First-principles data

Crystal & Symmetry & Case & Theory & Surface formation energy [J m⁻²] \\
\hline
W2ReFeB3 & Cmcm & (130) surface & r2SCAN meta-GGA & 2.6 \\